First-principles data

Formula  Symmetry  System  Theory  Remark  Result  expt.
rhombohedral MgLu2GeO6  R3, no. 146  -1.2% biaxial strain in the (0001) plane  GGA-PBEsol  without LO-TO splitting  ω_max(Γ) 676 cm^-1  -
tetragonal BaCu2S2  I41/amd, no. 141  -1% biaxial strain in the (001) plane  TASK  -  calculated band gap Eg 2.46 eV  unstrained BaCu2S2 (phase not stated): band gap 2.3 eV